Compound	Space group	Functional	Remark	Result
Rb2PbCeO4	P2/m, monoclinic	HSE	-	calculated least direct gap 2.86 eV; calculated band gap with spin-orbit coupling 2.62 eV; calculated least direct gap with spin-orbit coupling 2.69 eV
Zn2NiSbO6	P2_1/m, monoclinic	HSE	-	calculated least direct gap 1.47 eV; calculated band gap with spin-orbit coupling 1.28 eV
K2NiF4-type Ca2GeO4	-	GW (G0W0@r²SCAN)	-	calculated least direct gap 6.39 eV; quasiparticle weight at valence top 0.78; quasiparticle weight at conduction bottom 0.84; calculated band gap with spin-orbit coupling 5.86 eV; calculated least direct gap with spin-orbit coupling 6.38 eV
KVH2Cl8	P-1, triclinic	HSE	-	calculated least direct gap 1.93 eV; calculated band gap with spin-orbit coupling 1.93 eV
Pr2H2I3Br	P3m1, trigonal	HSE	4f levels left out	calculated least direct gap 4.03 eV; calculated band gap with spin-orbit coupling 3.67 eV; calculated least direct gap with spin-orbit coupling 3.87 eV
K3GaO3	C2/m, monoclinic	HSE	-	calculated least direct gap 4.33 eV; calculated band gap with spin-orbit coupling 4.33 eV
Ba2OIF	Cmme	HSE	-	calculated least direct gap 4.73 eV; calculated band gap with spin-orbit coupling 4.66 eV; calculated least direct gap with spin-orbit coupling 4.66 eV
C2H12Cl4N6Zn	P-1	HSE	-	calculated least direct gap 6.34 eV; calculated band gap with spin-orbit coupling 6.34 eV
TlCr3V2S8	Cm, monoclinic	r²SCAN	-	calculated least direct gap 0.63 eV; calculated band gap with spin-orbit coupling 0.59 eV
Ti2V2O7	C2/m, monoclinic	HSE	-	calculated least direct gap 3.01 eV
Pr5As2O10Cl	C2/m, monoclinic	HSE	4f levels left out	calculated least direct gap 4.47 eV
MgMnO4	C2221	HSE	-	calculated least direct gap 1.58 eV
Tl3CaNi2F9	P-3m1, trigonal	HSE	-	calculated least direct gap 5.22 eV; calculated band gap with spin-orbit coupling 4.94 eV
C32H28N4NiO8	P-1, triclinic	HSE	-	calculated least direct gap 3.60 eV
CaYb2SbBr3	P4/mmm, tetragonal	HSE	-	calculated least direct gap 1.60 eV; calculated band gap with spin-orbit coupling 1.29 eV; calculated least direct gap with spin-orbit coupling 1.29 eV
Rb2Cd2O3	P2_1/c, monoclinic	HSE	-	calculated least direct gap 1.95 eV; calculated band gap with spin-orbit coupling 1.95 eV